Computed values

HSE06+D3(BJ) run on TaPtS₂Se₂ (Cm), freestanding sheet, thickness 1 layer (remark: doubtful) finished: work function Φ = 4.7 eV